Crystal; Space group; Case; experimental value; Method; Remark; Result
FePt4Pd; P4/mmm; (110) surface, 5.8 Å film; -; hybrid DFT (HSE06); -; work function Φ 5.18 eV
NbV₃Au₂; No. 38; -; -; DFT-PBEsol; -; "longitudinal wave speed cL in a polycrystal 4.880 km/s; polycrystalline transverse sound velocity 2.281 km/s; θD from elastic constants 309.7 K"
MnFe2ZnN; P4/mmm; neutral Fe-on-Zn antisite, 30-atom cell, from the pure elements; -; hybrid DFT (HSE06); doubtful: it includes the strain energy of another functional's geometry; defect formation energy 0.00 eV
Sn₂Se₃ (101̄1); No. 167; film 8.7 angstroms in thickness; -; N12-SX; -; theoretical electronic band gap 0.00 eV
La₄In₂O (100); No. 139; film 7.3 angstroms in thickness; -; HSE03; -; N(E) within ~0.2 eV of EF 1.128 states/eV per atom
Cu8Sn; I4/mmm; (001) surface, 7.4 Å film; -; HISS; doubtful: the k-mesh, or the interpolation on it, may be too coarse; work function Φ 4.54 eV
Ti₄VAl₂C₃; No. 160; point defect N_{C} (site 2 of 3), substituted fraction x = 1/12; -; DFT (r2SCAN); -; "cell parameter a 3.025 Å; cell parameter along the c axis 47.91 Å; mean dopant-site bond length (CN = 6) 2.107 Å; volume change per atom -0.573 %"
Sc3InAl4N8; Pm; neutral Al vacancy (site 3 of 4), 48-atom cell; -; DD-RSH-CAM; -; "theoretical maximum bandgap in the neighbourhood of the Fermi energy 1.226 eV; theoretical ε(lowest unoccupied) − ε(highest occupied) 0.852 eV; total spin moment per cell 3 μB; largest on-site spin moment 0.628 μB"
ordered ScTe₀.₅Se₀.₅ (112̄0); No. 187; film 7.7 angstroms in thickness; -; PET-OMat-S (machine-learned potential); -; surface energy per unit area 0.69 J/m²
epsilon-Ni₃N; -; -; -; GAM; -; N(E) within ~0.2 eV of EF 0.605 states/eV per atom
Nb₄Pt (100); No. 12; film 13.2 angstroms in thickness; -; DFT (r2SCAN); -; surface energy per unit area 3.23 J/m²
IrCuO₄ (110); No. 109; film 6.6 angstroms in thickness; -; DFT (LDA); -; work function Φ 6.93 eV
AlB2-type HfB₂ (101̄1); No. 191; film 10.6 angstroms in thickness; bulk HfB2 (P6/mmm): band gap 0 eV (a metal, no gap); hybrid DFT (HSE06); -; theoretical electronic band gap 0.00 eV
Co₂Ag₂Cu₃; No. 8; -; -; DFT-PBEsol; -; "N(E) within ~0.4 eV of EF 0.730 states/eV per atom; spin polarization P close to the Fermi level -56.71 %; largest on-site spin moment 1.649 μB"
ordered In₀.₁₂₅Ga₀.₆₂₅Al₀.₂₅N; No. 115; point defect C_{N} (next to 1 Al and 3 Ga), substituted fraction x = 1/16; -; hybrid DFT (HSE06); doubtful: the cell isn't fully relaxed; "theoretical maximum bandgap in the neighbourhood of the Fermi energy 2.357 eV; theoretical ε(lowest unoccupied) − ε(highest occupied) 0.000 eV"
MgTi₅N₆ (010); No. 12; film 8.9 angstroms in thickness; -; hybrid DFT (HSE06); -; work function Φ 3.14 eV
NiBi₂F₈; -; point defect Hf_{Bi} in a sheet, substituted fraction x = 1/6; -; r2SCAN+rVV10; not the ground state; electron affinity 4.20 eV
Hf2Zn3; Cmcm; -; -; DFT (r2SCAN); -; V/N 17.2 Å^3/atom
ordered BaHf₀.₅Zr₀.₅F₆; No. 21; -; -; DFT (LDA); doubtful: it includes the strain energy of another functional's geometry; E_form -4.11 eV/atom
Ti₂AlO; No. 194; neutral point defect V_{Ti}, periodic cell with 32 atoms; -; rSCAN; -; N(E) within ~0.4 eV of EF 0.576 states/eV per atom
Ta8Ga2AlGeC4; Imm2; -; -; SOGGA; doubtful: it includes the strain energy of another functional's geometry; mixing energy relative to Ta₄GaAlC₂ and Ta₄GaGeC₂ in the P6̄m2 structure 8.020 meV atom⁻¹
Sn₃Pt₂S₁₀; No. 12; -; -; SevenNet-0+D3(BJ) (machine-learned potential); -; frequency of the lowest Γ-point optical mode (negative values denote imaginary frequencies) 27.44 1/cm
Cd₂In₂O₅ (112̄0); No. 160; film 7.1 angstroms in thickness; -; DFT (LDA); -; VBM depth below vacuum 6.08 eV
Gadox (Gd₂O₂S); -; (101̄1) surface, film 11.8 angstroms in thickness; -; HISS; doubtful: it includes the strain energy of another functional's geometry; surface energy per unit area 1.80 J/m²
ZnSiO₃; No. 72; point defect S_{O} (site 1 of 3), substituted fraction x = 1/24; -; MACE-MPA-0 (machine-learned potential); -; substitution energy E_sub 3.02 eV
V₄ZnAlC₂ (112̄0); No. 187; film 5.8 angstroms in thickness; -; r2SCAN+D3(BJ); -; N(E) within ~0.2 eV of EF 0.742 states/eV per atom
Rh₂Pd₃ (101̄1); No. 166; film 9.4 angstroms in thickness; -; mBEEF; -; work function Φ 4.90 eV
TaSe₃; No. 11; -; band gap 0 eV (a metal, no gap); mBEEF; -; theoretical electronic band gap 0.00 eV
V₂MoAu (110); No. 123; film 8.8 angstroms in thickness; -; hybrid DFT (HSE06); doubtful: it includes the strain energy of another functional's geometry; surface energy per unit area 2.08 J/m²
SrW₄O₁₂; No. 229; neutral point defect Hᵢ, periodic cell with 34 atoms; -; DFT (r2SCAN); doubtful: the cell's symmetry or starting geometry may have kept it from a lower structure; greatest distance moved by any host atom 0.009 Å
Ba₄SrSn₃O₁₂; No. 229; -; -; hybrid DFT (HSE06); doubtful: a missing or small moment may come from starting with too little spin, or none; N(E) within ~0.4 eV of EF 0.655 states/eV per atom
Ti3CoAl8; P2/m; -; -; HISS; -; N(E) within ~0.4 eV of EF 0.302 states/eV per atom